Computed values

amorphous In-Zn mixed oxide with a molar In-to-Zn ratio of 1:3, Zn atom (bonded to 4 O; 2.95 Å from the defect) at an O vacancy (charge +2; the missing O was bonded to 3 In and 1 Zn; nearest metals In at 2.0 Å, In at 2.2 Å, In at 2.6 Å, Zn at 2.8 Å and Zn at 2.9 Å) by HSE06 on r2SCAN geometries (remark: such values missed their lab check; a learned potential made the glass; includes a lasting rearrangement of the glass) => zinc-67 quadrupolar coupling C_Q 21.6 MHz
non-crystalline InGaZnO₄ formed by cooling at 270 kelvin per picosecond, Zn atom (bonded to 4 O; 3.61 Å from the defect) at interstitial H (charge -1; as H on metal; nearest metals Zn at 1.7 Å, In at 1.9 Å, Ga at 2.9 Å, In at 3.1 Å and Ga at 3.5 Å) by DFT-r2SCAN (remark: such values missed their lab check; a learned potential made the glass; usually not the lowest form at this charge; includes a lasting rearrangement of the glass) => zinc-67 quadrupolar coupling C_Q 42.6 MHz, quadrupolar asymmetry 0.57